Q: What does r2SCAN give for orthorhombic vanadyl arsenate (Pnma)?
A: The energy of formation is -1.86 eV/atom.

Q: What does r²SCAN+rVV10 give for monoclinic Te2S (P2_1)?
A: The energy of formation is 0.04 eV/atom.

Task: estimate the r2SCAN result for monoclinic Mg3RuO5 (C2/m).
Answer: energy of formation -2.30 eV/atom

Task: estimate the r²SCAN+rVV10 result for orthorhombic Cu4AlP2 (Amm2).
Answer: energy of formation -0.24 eV/atom

Task: estimate the r2SCAN result for trigonal ZrGe2N4 (P-3m1).
Answer: energy of formation -0.61 eV/atom

Q: What does r²SCAN+rVV10 give for monoclinic NiIn2Sb3 (C2/c)?
A: The energy of formation is -0.13 eV/atom.

Q: What does r2SCAN give for monoclinic Fe4Ge3 (P2_1/m)?
A: The energy of formation is 0.00 eV/atom.

Q: What does r²SCAN+rVV10 give for monoclinic Mo3As5 (C2/m)?
A: The energy of formation is -0.27 eV/atom.

Q: What does r2SCAN give for trigonal SrAl3Ge2 (P-3m1)?
A: The energy of formation is -0.37 eV/atom.

Task: estimate the r2SCAN result for Cu3InO6 (Cm).
Answer: energy of formation -0.85 eV/atom

Task: estimate the r²SCAN+U result for trigonal NaCo2F6 (P312).
Answer: energy of formation -2.39 eV/atom

Q: What does r2SCAN give for orthorhombic Ti2Mo3Al5 (Cmmm)?
A: The energy of formation is -0.23 eV/atom.

Q: What does r²SCAN+rVV10 give for tetragonal MgNi5As4 (P4_2mc)?
A: The energy of formation is -0.32 eV/atom.

Q: What does r2SCAN give for cubic Cu2Be (Fm-3m)?
A: The energy of formation is 0.00 eV/atom.

Task: estimate the r²SCAN+rVV10 result for trigonal MgPtP2 (P-3m1).
Answer: energy of formation -0.55 eV/atom

Task: estimate the r²SCAN+rVV10 result for orthorhombic Cu2ZnSnO4 (Pbcn).
Answer: energy of formation -1.30 eV/atom